Computed values

CN2S2Cl2 (Cmme)
functional: r2SCAN+D4
energy of formation: 0.08 eV per atom

CeRu3Si2 (P6/mmm)
functional: r²SCAN
energy of formation: -0.69 eV per atom

CsLuHfO4 (P-1)
functional: r²SCAN
energy of formation: -3.33 eV per atom

tetragonal Bi2 Ir1 Lu5 (I4/mcm, No. 140)
functional: r²SCAN
energy of formation: -0.81 eV per atom

KCdAs (P63/mmc)
functional: r2SCAN+rVV10
energy of formation: -0.52 eV per atom

monoclinic K1 Li2 Nb1 O4 (P21/m, No. 11)
functional: r²SCAN
energy of formation: -2.50 eV per atom

monoclinic S1 Sb2 Se2 (P21/m, No. 11)
functional: r²SCAN
energy of formation: -0.29 eV per atom

KCl7 (P21/m)
functional: r²SCAN
energy of formation: -0.63 eV per atom